We ran PBEsol (partly with r2SCAN force constants) + T-matrix and Boltzmann transport on Fe_i in C (Fd-3m) (q = +2, defect density 1×10²⁰ cm⁻³, without phonon-carrier scattering) (remark: the same calculation in r2SCAN missed its lab check on dopants that give free carriers; from a small supercell, whose images affect the defect strongly) and found that its relative reduction in κph (300 K) is 85 % and its excess thermal resistivity at 300 K is 2.4 m K/kW.
We ran r2SCAN + T-matrix and Boltzmann transport on Cd_C in 4H-SiC (4H crystal, h site of the C sublattice, uncharged defects, spin 2S = 2, n_def = 1×10²⁰ cm⁻³, mean over all directions) (remark: this method missed its lab check; leaves out scattering by the defect's spin or reorientation) and found that its relative reduction in κph (300 K) is 72 % and its excess thermal resistivity at 300 K is 6.1 m K/kW.
When Cd_Si in beta-Si3N4 (charge state -2, free-carrier scattering neglected, defect concentration 1 × 10²⁰ cm⁻³, directionally averaged) is calculated with PBEsol (partly with r2SCAN force constants) + T-matrix and Boltzmann transport (remark: the same calculation in r2SCAN missed its lab check on dopants that give free carriers; the defect's scattering is probably a little low; this method makes the pure crystal's conductivity far too high; a defect's relative effect may be much too large), the relative reduction in κph (300 K) is 72 %.